Calculated properties

We ran r2SCAN with HSE06 band edges on Rh on Y's site in YAl3N4 (Cm) (an ordered alloy, in the growth that favours it most, with chemical potentials relative to the elements of -0.1 eV for Rh and -2.89 eV for Y) (remark: the host itself is unstable; the chemical potentials are unsure; not checked against measurements) and found that its formation energy with Fermi level at valence band top (charge +2) is -0.92 eV, its formation energy with Fermi level at valence band top (charge +1) is 0.08 eV, its formation energy with Fermi level at valence band top (charge 0) is 1.97 eV, its formation energy with Fermi level at valence band top (charge -1) is 4.56 eV, its formation energy with Fermi level at valence band top (charge -2) is 8.02 eV and its formation energy with Fermi level in mid gap is 1.93 eV.
When the reaction SiH2(g) + CH3* → CH2(SiH3)* (insertion in a surface bond) at a surface Si atom on otherwise H-terminated 3C-SiC(001)-(2×1) surface (co-adsorbed H on an adjacent Si, slab supercell with 1.52 nm² surface area per side) is calculated with rev-vdW-DF2//r2SCAN+rVV10 (remark: not checked against measurements; a structure isn't fully relaxed), the transition-state energy (relative to the separated reactants) is 0.25 eV.